First-principles data

According to WC, TaNbN2 [P-6m2] has a ΔHf of -1.55 eV per atom.
According to HSE, Rb5CuSe3 [P-62m] (+3% biaxial strain in (11-20), no Poisson relaxation) has a calculated bandgap energy of 1.19 eV.
According to r²SCAN, NbV2WSi8 [Pmmm] (under an applied pressure of 8 GPa) has a density of states within about 0.4 eV of the Fermi energy of 0.306 states/eV per atom.
At the GGA-PBEsol level, BiMnO3 [P4mm] shows a ΔHf of -1.47 eV per atom.
According to vdW-DF, C11b NbSi2 [I4/mmm] has a density of states within about 0.2 eV of the Fermi energy of 0.335 states/eV per atom and an average electron speed at the Fermi level of 6.488 10⁵ m/s.
According to r²SCAN, Cd3ZnSe2Te2 [Cm] (-2% uniaxial strain along [001]) has a longest Cd–neighbour distance in the first coordination sphere of 2.825 Å and an avg. transverse strain εT of 0.697 %.
At the r²SCAN level, a two-dimensional structure of BiSbS3 (in-plane uniaxial ε = +1.5%, ⊥ shortest lattice translation, other dimensions kept constant) shows a strain energy of 1.416 meV/atom and an in-plane uniaxial stress (+ tensile, − compressive) of 1.167 N/m.
According to DFT-LDA, Hf2NbN3 [Cmmm] (remark: doubtful: it includes the strain energy of another functional's geometry) has a ΔHf of -2.16 eV per atom.
According to PET-OMAD-S (machine-learned potential), W2Ti2C3Si [P-3m1] (+3.6% shear strain between [11-20] and [1-100]) has a strain energy of 5.635 meV/atom and a shear stress component of 4.447 GPa.
At the rSCAN level, K4SiCO6 [C2] (at 8 GPa) shows a calculated direct band gap of 3.644 eV.
According to PET-OMat-S (machine-learned potential), MnPtNi2 [R-3m] (remark: not the ground state) has an atomic volume of 12.9 Å³/atom.
According to r²SCAN, 211 MAX phase V2AlC has a density of states within about 0.2 eV of the Fermi energy of 0.543 states/eV per atom.